According to HSE06, Na2HfO3 (space group C2/m) has a computed direct band gap of 6.29 eV, a theoretical density of 6.10 g/cm^3 and a ΔE vs. competing phases of -97 meV/atom.
At the HSE06+D3 level, Zn2ScO2N (space group Cmcm) shows a computed direct band gap of 2.94 eV, a theoretical density of 5.26 g/cm^3 and a ΔE vs. competing phases of 122 meV/atom.
According to HSE06, barium strontium hydride (BaSrH4) (space group Pmc2_1) has a computed direct band gap of 4.52 eV.
According to HSE06+D3, Cu2Al2SeS3 (space group C2) has a computed direct band gap of 2.95 eV, a theoretical density of 3.97 g/cm^3 and a ΔE vs. competing phases of 5 meV/atom.
According to r2SCAN+D4, Li3OI (space group Cmcm) has a computed direct band gap of 3.76 eV.
Experiment gives CdGa2Se4 (I-4) a smallest direct gap of 2.5 eV (photoconductivity). At the HSE06 level, defect chalcopyrite CdGa2Se4 shows a computed direct band gap of 2.28 eV.
According to HSE06, CuHgSBr (space group Pbam) has a computed direct band gap of 1.64 eV.
According to HSE06, spinel AgIn5S8 has a computed direct band gap of 1.06 eV.
At the HSE06 level, potassium lutetium sulfide (KLuS2) (space group R-3m) shows a computed direct band gap of 4.26 eV.
According to r2SCAN, Ce2N2Te (space group I4/mmm) has a computed direct band gap of 0.80 eV.
According to HSE06, barium lead titanium oxide (BaPbTi2O6) (space group I4mm) has a computed direct band gap of 3.64 eV.
According to r2SCAN+rVV10, calcium beryllium arsenide (CaBe2As2) (space group I4/mmm) has a computed direct band gap of 1.02 eV.
At the HSE06 level, In3I2Br (space group Cmcm) shows a computed direct band gap of 1.34 eV.
According to r2SCAN, SiS2 (space group I2_12_12_1) has a computed direct band gap of 3.11 eV.
According to HSE06, cesium zinc oxide (Cs2ZnO2) (space group I4/mmm) has a computed direct band gap of 3.52 eV.
According to HSE06, Si2(CN2)N2 (space group Aea2) has a computed direct band gap of 5.83 eV.
At the HSE06 level, strontium ruthenium hydride (Sr2RuH6) (space group Fm-3m) shows a computed direct band gap of 3.69 eV.
According to HSE06, AlOCl (space group Pmmn) has a computed direct band gap of 7.58 eV.
According to HSE06, lithium actinium telluride (LiAcTe2) (space group R-3m) has a computed direct band gap of 2.74 eV.
As measured, CsBiS2 (P21/c) has a band gap of 1.43 eV (β, CsSbS2 type). According to HSE06, beta-CsBiS2 has a computed direct band gap of 2.53 eV.
According to r2SCAN, cesium lithium thallium oxide (Cs3Li2Tl5O10) (space group P3m1) has a computed direct band gap of 0.23 eV.
According to PBE0, InAlSb2O8 (space group C2/c) has a computed direct band gap of 4.40 eV and a theoretical density of 6.52 g/cm^3.
According to HSE06, sodium cadmium sulfide (Na2CdS2) (space group P-4m2) has a computed direct band gap of 2.40 eV.
Measurements on AlP (F-43m) find a smallest direct gap of 3.6 eV (298 K). At the HSE06 level, zincblende AlP (space group F-43m) shows a computed direct band gap of 4.20 eV.